{"compound": "TiVCrSb3", "space_group": "P-6c2", "method": "r2SCAN meta-GGA", "formation energy [eV per atom]": -0.31}
{"compound": "CsCoO2", "space_group": "C2/c", "method": "r2SCAN+U", "formation energy [eV per atom]": -1.35}